Computed values

Crystal, System, Method, Remark, "Reaction energy to the adsorbed products, relative to the separated reactants [eV]"
(1̄11) facet of monoclinic HfO₂ bearing 2.3 terminal and 2.3 bridging hydroxyl (OH) groups per square nanometer, "reaction [C4H9S]* + HfCl4 → Cl* + [C4H9S]HfCl3* at a full inhibitor layer of butanethiol (bound by BuSH + OH* → C4H9S* + H2O; 3.8 per nm²), 1.31 nm² supercell", r2SCAN+rVV10, not checked against measurements; in the adsorbed product the ligand only bridges to the surface, -1.74